| crystal | symmetry | case | theory | result | lab value |
|---|---|---|---|---|---|
| HfPt8 | I4/mmm | - | DFT (PBEsol) | second-order elastic constant C33 361.3 GPa; second-order elastic constant C44 121.8 GPa; Poisson's ratio (Voigt–Reuss–Hill average) 0.340; longitudinal acoustic velocity (polycrystalline average) 4.381 km/s; vt (polycrystal) 2.157 km/s; θD from the mean sound velocity 290.0 K | - |
| SrIn2I4 | C2/m | - | DFT (PBEsol) | compression modulus 11 GPa | - |
| MgZnO2 | P2/m | Se substituting for O (next to 4 Mg and 2 Zn), 1 in 16 | DFT-LDA | theoretical largest spacing between adjacent energy levels near the Fermi level 1.121 eV; theoretical electronic gap between occupied and empty levels 1.121 eV | Mg0.5Zn0.5O (alloy): band gap = 4.5 eV (film) |
| SrPtPdO6(11-20) surface | P312 | 5.2 Å thick layer | mBEEF | conduction band minimum below the vacuum level 6.18 eV | - |